Calculated properties

Q: What does SevenNet-0 (machine-learned potential) give for Cr_W in W₂C (space group Pbcn, #60) (substituted fraction x = 1/16)?
A: The substitutional energy is 0.14 eV.

Task: estimate the DFT-r2SCAN result for Pb_Mg (site 1 of 5) in Mg₁₅Y (space group P6̄m2, #187) (substituted fraction x = 1/45).
Answer: substitutional energy -0.20 eV

Q: What does PET-OMAD-S (machine-learned potential) give for Bi_Sn in MgSnPAs (space group I2₁2₁2₁, #24) (substituted fraction x = 1/8)?
A: The substitutional energy is 1.15 eV.

Q: What does r²SCAN+SOC give for Se_P (site 1 of 2) in In₆P₂As₃Sb (space group C2, #5) (substituted fraction x = 1/6) (remark: doubtful: it includes the strain energy of another functional's geometry)?
A: The substitutional energy is -0.15 eV.

Task: estimate the DFT-HSE06 result for Sn_In (next to 4 In, 4 Mg and 4 Y) in Mg₂YIn₃ (space group C2/m, #12) (substituted fraction x = 1/18).
Answer: substitutional energy -0.19 eV

Q: What does PET-OMat-S (machine-learned potential) give for Se_Te in Na₃TeH (space group P6₃/mmc, #194) (substituted fraction x = 1/6)?
A: The substitutional energy is -0.11 eV.

Task: estimate the DFT-r2SCAN result for Mn_Fe in YFeIrSi₂ (space group I4̄m2, #119) (substituted fraction x = 1/5).
Answer: substitutional energy -0.52 eV

Task: estimate the r²SCAN+SOC result for Hg_Li in LiBeSb (space group Cmc2₁, #36) (substituted fraction x = 1/8).
Answer: substitutional energy 2.87 eV

Q: What does DFT-HSE06 give for W_Mo in Ti₄MoC₄N (space group R3̄m, #166) (substituted fraction x = 1/4)?
A: The substitutional energy is -0.02 eV.

Task: estimate the DFT-HSE06 result for Si_Sn in Ba₅In₂Sn (space group Fmmm, #69) (substituted fraction x = 1/4).
Answer: substitutional energy 1.21 eV

Q: What does PET-OMat-S (machine-learned potential) give for Ge_Al in Zr₅Al₃N (space group P6₃/mcm, #193) (substituted fraction x = 1/12)?
A: The substitutional energy is -1.02 eV.

Task: estimate the DFT-HSE06 result for Sb substituting for Mg in MgMoN2 (space group P63/mmc) (1 in 8) (remark: doubtful: it includes the strain energy of another functional's geometry).
Answer: substitutional energy 7.99 eV

Task: estimate the DFT (LDA) result for Mn_Ga (site 3 of 4) in ordered In₀.₂Ga₀.₈N (space group Cm, #8) (substituted fraction x = 1/12) (remark: doubtful: it includes the strain energy of another functional's geometry).
Answer: substitutional energy 2.28 eV

Task: estimate the DFT-PBEsol result for Ir substituting for Ti in L12 TiPt3 (space group Pm-3m) (1 in 8).
Answer: substitutional energy 4.28 eV

Q: What does MS-B86bl give for Zn_Al (next to 2 Ag and 10 Al) in AgAl₇ (space group Fm3̄m, #225) (substituted fraction x = 1/28) (remark: doubtful: it includes the strain energy of another functional's geometry)?
A: The substitutional energy is 0.12 eV.

Q: What does DFT-HSE06 give for Pb_Ge (site 2 of 2) in Sr₂AuGe₃ (space group Fmmm, #69) (substituted fraction x = 1/12)?
A: The substitutional energy is 0.78 eV.

Q: What does SevenNet-l3i5 (machine-learned potential) give for In substituting for Zn in ZnGeO3 (space group Pnma) (1 in 8)?
A: The substitutional energy is 0.24 eV.

Q: What does DFT-HSE06 give for Co substituting for W (site 1 of 2) in monoclinic WO3 (space group P21/c) (1 in 8) (remark: doubtful: it includes the strain energy of another functional's geometry)?
A: The substitutional energy is 9.88 eV.

Task: estimate the vdW-DF3-opt2 result for Bi_Pt (site 3 of 3) in Pt₃Al (space group P4/mbm, #127) (substituted fraction x = 1/24) (remark: doubtful: it includes the strain energy of another functional's geometry).
Answer: substitutional energy 1.50 eV

Q: What does DFT-r2SCAN give for Pt_Ti in B11 TiAu (space group P4/nmm, #129) (substituted fraction x = 1/16)?
A: The substitutional energy is 0.39 eV.

Q: What does AM05 give for As_Co (12-fold site) in Co₂Al₅ (space group P6₃/mmc, #194) (substituted fraction x = 1/8) (remark: doubtful: it includes the strain energy of another functional's geometry)?
A: The substitutional energy is 3.20 eV.

Q: What does rev-vdW-DF2 give for Ga_Si in W₂Mo₄C₅Si (space group P3m1, #156) (substituted fraction x = 1/4) (remark: doubtful: it includes the strain energy of another functional's geometry)?
A: The substitutional energy is 0.07 eV.

Task: estimate the PET-OMAD-S (machine-learned potential) result for Si substituting for N (site 5 of 8) in InAl7N8 (space group Pm) (1 in 16).
Answer: substitutional energy 8.11 eV

Q: What does DFT-r2SCAN give for Au_Rh in BaRh₃B₂ (space group P6/mmm, #191) (substituted fraction x = 1/18)?
A: The substitutional energy is 1.76 eV.